| Compound | Case | expt. | Theory | γ_surf [J/m2] |
|---|---|---|---|---|
| wurtzite InAs | (10-10) surface plane, 11.2 Å thick | InAs (F-43m): surface energy 0.43 J/m² (single crystal, (110) face, indentation) | r2SCAN meta-GGA | 0.50 |